{"formula": "PbAuNaSe2", "sg": "P-1", "case": "Se_i⁰ center, 30-atom host supercell", "xc": "LDA", "computed maximum gap around the Fermi energy [eV]": 0.858, "computed energy gap between occupied and unoccupied states [eV]": 0.858}